Computed values

Ru(0001), with a full layer of H in fcc hollows, C atom (bonded to 3 H and N) of intact adsorbed MeNH2, coverage 0.99 per nm²
functional: r2SCAN ΔSCF on r2SCAN+rVV10 geometries
remark: not checked against measurements
core-level C 1s binding-energy shift (relative to C bonded to 3 H and N in gaseous MeNH2, after adding the adsorbate-free surface's work function): -0.69 eV
initial-state part of the C 1s shift (relative to C bonded to 3 H and N in gaseous MeNH2, after adding the adsorbate-free surface's work function): 1.54 eV
final-state (screening) part of the C 1s shift (relative to C bonded to 3 H and N in gaseous MeNH2, after adding the adsorbate-free surface's work function): -2.23 eV

α-cristobalite SiO2(101) with 4.9 single silanols per nm², C atom (in C12H34HfN4; bonded to 3 H and N; C-N 1.45 Å) of reacted Hf(NEtMe)4 (turned into C12H34HfN4 (with H2 from the slab, on O)), coverage 0.61 per nm²
functional: HSE06 ΔSCF on r2SCAN+rVV10 geometries
remark: not checked against measurements; other products may be lower
C 1s CLS referenced to C bonded to 3 H and N in free Hf(NMeEt)4, average of 4 like atoms: 1.33 eV

hydroxylated monoclinic HfO2(-111), with 2.3 terminal OH and 2.3 bridging OH per nm², C atom (bonded to 3 H and C; one of 6 alike) of intact adsorbed Mo(NtBu)2(NMe2)2, coverage 0.57 per nm²
functional: HSE06 ΔSCF on r2SCAN+rVV10 geometries
remark: not checked against measurements
core-level C 1s binding-energy shift (relative to C bonded to 3 H and C in gaseous Mo(NtBu)2(NMe2)2): -0.09 eV

bare β-Ga2O3(010), C atom (in C4H10Al; bonded to 3 H and C; 2.2 Å above the adsorbate-free surface's top heavy atom) of reacted AlEt3 (split into C4H10Al (on Ga and O) and C2H5 (on Ga)), coverage 0.73 per nm²
functional: HSE06 ΔSCF on r2SCAN+rVV10 geometries
remark: not checked against measurements; the surface is metastable, as it has a lower form; other products may be lower
ΔBE(C 1s) vs. C bonded to 3 H and C in AlEt3(g): 0.41 eV

bare TiN(100), C atom (in CH3; bonded to 3 H, and to Ti of the surface; one of 2 alike) of the adsorbed product of the step InMe2* → InMe* + Me* (earlier: InMe3 dissociates at its bond to Me), coverage 0.86 per nm²
functional: RPBE ΔSCF on r2SCAN+rVV10 geometries
remark: not checked against measurements; the program warned about the relaxation's electronic state; the product may have lower forms
C 1s CLS (ref.: C bonded to 3 H and In in InMe3 gas, WF of adsorbate-free surface added): -3.60 eV

bare Mo(110), C atom (bonded to H and 2 C, and to Mo of the surface; C-C 1.43 to 1.45 Å, C-surface Mo 2.58 Å; one of 2 alike) of intact adsorbed benzotriazole, coverage 0.89 per nm²
functional: r2SCAN ΔSCF on r2SCAN+rVV10 geometries
remark: not checked against measurements
core-level C 1s binding-energy shift (relative to C bonded to H and 2 C in gaseous benzotriazole, a mean over 2 such atoms, after adding the adsorbate-free surface's work function): -1.32 eV
initial-state part of the C 1s shift (relative to C bonded to H and 2 C in gaseous benzotriazole, a mean over 2 such atoms, after adding the adsorbate-free surface's work function): 1.48 eV
final-state (screening) part of the C 1s shift (relative to C bonded to H and 2 C in gaseous benzotriazole, a mean over 2 such atoms, after adding the adsorbate-free surface's work function): -2.80 eV

hydroxylated (0001)-oriented α-Al2O3 slab with 5.1 singly coordinated and 5.1 bridging OH groups per nm², C atom (bonded to 3 H and C; 1.8 Å above the adsorbate-free surface's top heavy atom) of intact adsorbed acetylacetone (enol), coverage 0.73 per nm²
functional: HSE06 ΔSCF on r2SCAN+rVV10 geometries
remark: not checked against measurements; a bond of the surface opens
C 1s binding energy shift relative to C bonded to 3 H and C in gas-phase Hacac (1.50 Å from its heavy neighbor): 0.51 eV

hydroxyl-covered wurtzite-type ZnO(0001) bearing 5.6 bridge-bonded OH groups per square nanometer, C atom (in C2H5; bonded to 2 H and C, and to Zn of the surface) of reacted ZnEt2 (split into C2H5Zn (on O) and C2H5 (on Zn)), coverage 0.92 per nm²
functional: HSE06 ΔSCF on r2SCAN+rVV10 geometries
remark: not checked against measurements; the slab has an unscreened polarization field; other products may be lower
carbon 1s core-level binding energy shift relative to C with 2 H, C and Zn neighbours in gaseous diethylzinc: -3.08 eV

bare GaAs(110), C atom (bonded to 3 H and N; one of 6 alike) of intact adsorbed HfCp(NMe2)3, coverage 0.74 per nm²
functional: r2SCAN ΔSCF on r2SCAN+rVV10 geometries
remark: not checked against measurements
ΔEB(C 1s) relative to C bound to one N and 3 H in gaseous (C5H5)Hf[N(CH3)2]3: -0.47 eV
ΔBE_initial(C 1s) vs. C bonded to 3 H and N in HfCp(NMe2)3(g): 1.20 eV
final-state contribution to the C 1s core-level shift relative to C bonded to 3 H and N in gas-phase HfCp(NMe2)3: -1.67 eV

bare NiSi(010), in the setting Pnma, whose b is the shortest axis, C atom (bonded to 2 H, C and Zn) of intact adsorbed ZnEt2, coverage 0.44 per nm²
functional: RPBE ΔSCF on r2SCAN+rVV10 geometries
remark: not checked against measurements; the thin slab distorts; the surface is metastable, as it has a lower form; at best metastable, as a reacted form is lower
core-level C 1s binding-energy shift (relative to C bonded to 2 H, C and Zn in gaseous ZnEt2, after adding the adsorbate-free surface's work function): -1.67 eV

nitrided SiO2 on the (0001) and (000-1) faces of 4H-SiC, C atom (bonded to 2 H at 1.09 Å and 2 Si at 1.94 to 1.96 Å; bonded to the added H; 1.3 Å into the amorphous SiO2 from the interface at the Si face (0001) of 4H-SiC) at interstitial H (charge +1; 1.5 Å into the amorphous SiO2 from the interface at the Si face (0001) of 4H-SiC) in a stack
functional: HSE06 ΔSCF
remark: atoms' shifts narrowly missed their lab check; one small model of the interface; includes a wider rearrangement of the stack; atoms move off their sites
XPS binding-energy shift of C 1s from the same atom's defect-free value: 0.50 eV

(0001)-oriented β-Si3N4 with surface concentrations of 6.0 × 10¹⁴ OH/cm² and 6.0 × 10¹⁴ NH/cm², C atom (in C12H33N4Zr; bonded to 3 H and N; C-N 1.44 Å; one of 3 alike) of reacted Zr(NEtMe)4 (turned into C12H33N4Zr (with H from the slab, on O)), coverage 0.67 per nm²
functional: PBEsol ΔSCF on r2SCAN+rVV10 geometries
remark: not checked against measurements; the surface is metastable, as it has a lower form; other products may be lower
C 1s CLS relative to gas-phase Zr(NEtMe)4 reference (C bonded to 3 H and N, mean over 4 atoms): -0.10 eV

4H-SiC (P63mc), F on C's site next to Ga on Si's site, 4H polytype, charge 0, on the Si site with 4 C at 1.89 to 1.90 Å and the C site with 4 Si at 1.89 Å, atom: C with 3 Si at 1.85 to 1.87 Å and 1 Ga at 1.95 Å, 2.0 Å from the defect
functional: HSE06 ΔSCF on r2SCAN geometries
remark: such values missed their lab check
C 1s binding energy shift with respect to the corresponding site in the pristine bulk: -0.21 eV
C 1s core-level binding energy shift relative to the average over C sites in the perfect crystal: -0.23 eV

clean GaN(10-10), C atom (in C2H5; bonded to 3 H and C; 2.7 Å above the adsorbate-free surface's top heavy atom) of reacted AlEt3 (split into C2H5Al (on Ga and N) and 2 × C2H5 (on Ga)), coverage 1.01 per nm²
functional: PBEsol ΔSCF on r2SCAN+rVV10 geometries
remark: not checked against measurements; other products may be lower
ΔBE(C 1s) vs. C bonded to 3 H and C in AlEt3(g): -1.07 eV

Al2O3/4H-SiC(0001) stack, C atom (bonded to 1 F at 1.48 Å and 3 Si at 1.88 to 1.90 Å; bonded to the added F; 1.1 Å into the 4H-SiC from the interface at the C face (000-1) of 4H-SiC) at a C dangling bond (backed by three Si) with added F (charge 0; 0.4 Å into the 4H-SiC from the interface at the C face (000-1) of 4H-SiC) in a stack
functional: HSE06 ΔSCF
remark: atoms' shifts narrowly missed their lab check; one small model of the interface; includes a wider rearrangement of the stack
XPS binding-energy shift of C 1s from the same atom's defect-free value: 2.30 eV

bare Ir(111), C atom (in C7H9; bonded to 3 C, and to Ir of the surface) of the adsorbed product of the step Ru(EtCp)2 → Ru(EtCp)* + EtCp*, coverage 0.98 per nm²
functional: r2SCAN ΔSCF on r2SCAN+rVV10 geometries
remark: not checked against measurements; the product may have lower forms
core-level C 1s binding-energy shift (relative to C bonded to 3 C and Ru in gaseous Ru(EtCp)2, after adding the adsorbate-free surface's work function): -0.05 eV
initial-state part of the C 1s shift (relative to C bonded to 3 C and Ru in gaseous Ru(EtCp)2, after adding the adsorbate-free surface's work function): 2.29 eV
final-state (screening) part of the C 1s shift (relative to C bonded to 3 C and Ru in gaseous Ru(EtCp)2, after adding the adsorbate-free surface's work function): -2.34 eV

adsorbate-free Pd(111), C atom (bonded to O and 2 C, and to Pd of the surface; C-O 1.32 Å, C-C 1.46 to 1.51 Å, C-surface Pd 2.19 Å) of intact adsorbed acetylacetone (enol), coverage 0.95 per nm²
functional: PBEsol ΔSCF on r2SCAN+rVV10 geometries
remark: not checked against measurements
core-level C 1s binding-energy shift (relative to C bonded to O and 2 C in gaseous Hacac, 1.25, 1.43 and 1.50 Å from its heavy neighbours, after adding the adsorbate-free surface's work function): -1.85 eV

amorphous Ta2O5 bearing 4.7 OH groups per square nanometer, C atom (in C2H5Al; bonded to 2 H, C and Al) of the adsorbed product of the step O-H* + O-AlEt2* → (O)2AlEt* + C2H6 (earlier: AlEt3 monomer binds at O-H and loses Et as C2H6), coverage 0.79 per nm²
functional: r2SCAN ΔSCF on r2SCAN+rVV10 geometries
remark: not checked against measurements; one small patch, and a learned potential made the glass; the surface is metastable, as it has a lower form; the product may have lower forms
C 1s binding energy shift relative to C bonded to 2 H, C and Al in gas-phase triethylaluminum: -1.20 eV
C 1s initial-state shift vs. C bonded to 2 H, C and Al in gas-phase AlEt3: -0.28 eV
screening part of the C 1s shift with respect to C bonded to 2 H, C and Al in gaseous triethylaluminium: -0.92 eV

adsorbate-free Rh(111), C atom (bonded to 3 H and Pt, and to Rh of the surface) of intact adsorbed Pt(MeCp)Me3, coverage 1.01 per nm²
functional: PBEsol ΔSCF on r2SCAN+rVV10 geometries
remark: not checked against measurements; partly dissociated, with a bond stretched by over 18%
C 1s XPS chemical shift vs. C bonded to 3 H and Pt in gas-phase (MeCp)PtMe3 (adsorbate-free surface work function added): -0.61 eV